A surface Si atom (bonded to 3 Si, and to C of the adsorbate; 0.2 Å below the adsorbate-free surface's top heavy atom) beside reacted AlMe2Cl (split into CH3AlCl (on Si) and CH3 (on Si)) on clean Si(100)-p(2×2) with buckled dimers (adsorption density 0.85 nm⁻²) was studied in HSE06 ΔSCF on r²SCAN+rVV10 geometries (remark: its lab check passed, but had no case like this; other products may be lower), where its Si 2p3/2 XPS peak position on a binding-energy scale zeroed at the adsorbate-free surface's vacuum level and calibrated with one measured line equals 104.50 eV and its ΔE_B(Si 2p3/2) relative to the substrate line equals 0.20 eV.